DFT results

ZnO (zinc monoxide), phosphorus dopant on an oxygen site (P_O), total magnetic moment 1 μB for q = +6 and 0 μB for q = +5 / r²SCAN (remark: it has rearranged away from the named sites; the same atoms are lower as another defect; an unsure charge correction; one vibration describes it poorly; one charge would lose its carrier to a band; such values missed their lab check) / accepting-mode phonon energy ħΩ for charge state +6, along the +6/+5 configuration coordinate: 11 meV / Huang–Rhys factor S for relaxation in charge state +5 from the geometry of charge state +6: 61 / accepting-mode phonon energy ħΩ for charge state +5, along the +6/+5 configuration coordinate: 11 meV
m-hafnium(IV) oxide, lutetium-lutetium pair (Lu_Hf–Lu_Hf), total magnetic moment 1 μB for q = +1 and 0 μB for q = 0 / HSE (remark: such values missed their lab check) / accepting-mode phonon energy ħΩ for charge state +1, along the +1/0 configuration coordinate: 24 meV / reorganisation energy λ for q = 0, starting at the q = +1 equilibrium geometry: 1.29 eV / Huang–Rhys factor S for relaxation in charge state 0 from the geometry of charge state +1: 41 / accepting-mode phonon energy ħΩ for charge state 0, along the +1/0 configuration coordinate: 27 meV / 0 K emission peak width (FWHM) for capture of a CBM electron by the +1 charge state: 0.53 eV
rutile tin(IV) oxide, manganese dopant on a tin site (Mn_Sn), total magnetic moment 4 μB for q = +1 and 3 μB for q = 0 / HSE (remark: such values missed their lab check) / accepting-mode phonon energy ħΩ for charge state +1, along the +1/0 configuration coordinate: 28 meV / reorganisation energy λ for q = 0, starting at the q = +1 equilibrium geometry: 1.12 eV / Huang–Rhys factor S for relaxation in charge state 0 from the geometry of charge state +1: 30 / accepting-mode phonon energy ħΩ for charge state 0, along the +1/0 configuration coordinate: 32 meV / 0 K emission peak width (FWHM) for capture of a CBM electron by the +1 charge state: 0.52 eV
A-type lanthanum sesquioxide, oxygen interstitial (O_i), total magnetic moment 1 μB for q = -1 and 0 μB for q = -2 / r²SCAN (remark: one charge is never the lowest (negative U); such values missed their lab check) / accepting-mode phonon energy ħΩ for charge state -1, along the -1/-2 configuration coordinate: 21 meV / reorganisation energy λ for q = -2, starting at the q = -1 equilibrium geometry: 1.19 eV / Huang–Rhys factor S for relaxation in charge state -2 from the geometry of charge state -1: 43 / accepting-mode phonon energy ħΩ for charge state -2, along the -1/-2 configuration coordinate: 23 meV / 0 K emission peak width (FWHM) for capture of a CBM electron by the -1 charge state: 0.48 eV